Computed values

Compound, Symmetry, Method, Remark, Direction-averaged optical dielectric constant, Static refractive index n(0) averaged over directions
Na₂BaSrAs₂, P4̄m2, r2SCAN, doubtful, 5.904, 2.430